Simulation summary

We ran PBE on Pb2HfTiO6 (space group R3m) and found that its min. optical phonon freq. at Γ (imag. as negative) is -43.19 cm-1.